Computed values

Ti3C2Sb [P63/mmc] by r2SCAN → average volume per atom 13.2 Å³/atom
Ta2CoRu [Fm-3m] by r2SCAN → average volume per atom 15.2 Å³/atom
Ba11BiCu6W6O36 [P1] by r2SCAN+U → average volume per atom 13.6 Å³/atom
La4Cu2Te3 [C2/m] by PBEsol → average volume per atom 28.5 Å³/atom